formula, space group, theory, magnetic moment [μB/atom]
lithium orthoniobate, "P2/c, monoclinic", r2SCAN+rVV10, 0.00
NbWO5Br, P21, DFT-r2SCAN, 0.00
RhIn2, Fddd, DFT-PBEsol, 0.00
CsBaInTe3, C2/m, DFT (LDA), 0.00
InLaTe2, "R-3m, rhombohedral", r2SCAN+rVV10, 0.00
Rb4GeO4, C2/c, DFT-r2SCAN, 0.00
AlRuY2, "Fm-3m, cubic", DFT-r2SCAN, 0.00
BaIr4Pa2Sr, "P21/m, monoclinic", DFT-r2SCAN, 0.00